Computed values

crystal  space group  theory  net magnetization [Bohr magnetons per atom]
cubic Y3ZnC  Pm-3m, no. 221  r²SCAN  0.21
PdRhO4  P21/c  r²SCAN  0.17
Mn3Ni2Pt3  Immm  r²SCAN  0.00
monoclinic Ag3HgF7  Cm, no. 8  r²SCAN  0.00